Calculations on CaCu$_{5}$ [P6/mmm] with SevenNet-0 (machine-learned potential) yield a formation energy of -0.13 eV/atom.

Calculations on MgCdS$_{2}$ [P4/mmm] with DFT (PBE) (remark: doubtful: it includes the strain energy of another functional's geometry) yield a formation energy of -0.95 eV/atom.